Calculated properties

At the SevenNet-l3i5 (machine-learned potential) level, the (110) surface of Mg2Zn3Al2 (space group C2/m) (11.1 Å film) shows a surface energy of 0.7 J m-2.
According to PET-MAD-S 1.6 (machine-learned potential), TaIr2Ga(100) (space group I4/mmm) (4.0 Å thick film) has a surface energy of 2.5 J m-2.